{"compound": "MoO2Cl2 on AlN(10-10) with every top Al capped by one OH and every top N capped by one H", "system": "coverage 1.08 × 10¹⁴ cm⁻², molecular state", "method": "r²SCAN+rVV10", "remark": "the surface is metastable, as it has a lower form", "shortest interfacial Mo-O bond, adsorbate Mo to substrate O [angstrom]": 2.32, "shortest donor-H-to-acceptor distance in N-H···Cl hydrogen bonds from the surface [angstrom]": 2.53, "largest adsorption-induced change in Mo-Cl bond length [angstrom]": 0.175, "largest adsorption-induced change in Mo-O bond length [angstrom]": 0.004}